| Formula | Space group | Case | Functional | Remark | Result |
|---|---|---|---|---|---|
| Ba5Pa4O15 | P-3c1 | compare: mixture | DFT (LDA) | - | DFT-LDA atomic volume 16.35 Å3/atom; LDA formation energy -3.635 eV/atom |
| B1 Na1 Pd6 Y1(111) surface | F-43m | - | DFT-r2SCAN | - | E_surf 1.38 J m⁻² |
| B1 MnO | - | - | r2SCAN+U | - | O₂ evolution overvoltage 0.79 V; ΔG(OH* → O*) 2.02 eV; ΔG_OH* 0.83 eV; abs(ΔG_O* − ΔG_OH* − 1.6 eV) 0.42 eV |
| Zn11Fe6Ti6O32 | C2/m | - | r2SCAN+U | - | volume per atom 10.9 Å3/atom |
| Al1 Ti6 Zn1(10-10) surface | P-6m2 | - | DFT-r2SCAN | - | E_surf 1.93 J m⁻² |
| Ga3 Ir1 Sr2(0001) surface | P-6m2 | - | RPBE | - | DFT-RPBE adsorption energy E_ads of C 3.12 eV |
| B2 Tc3 Th1(20-21) surface | P6/mmm | - | DFT-r2SCAN | - | E_vac − E_F 3.75 eV |
| K1 Nb1 O2 | P6₃/mmc | - | DFT-HSE06 | - | calculated minimum direct band gap 2.27 eV |
| LiAlCr2V2O8 | Imm2 | ion: O, by: vacancy, directions: 1 | r2SCAN+U (on a learned potential's structures, which DFT didn't relax again where its forces were small, with any size correction from that potential's own relaxations) | here with no correction for the supercell's size | O vacancy migration barrier along the lowest-energy path 2.80 eV |
| K2BaTe2 | P212121 | - | rev-vdW-DF2 | - | E_form -1.24 eV/atom |
| SnGe2F8 | P21/c | - | r2SCAN+rVV10 | - | G 19 GPa; elastic modulus (E) 47 GPa |
| Sc3In(SH)4S4 | P3m1 | - | DFT-r2SCAN | - | magnetic moment 0.00 Bohr magnetons per atom |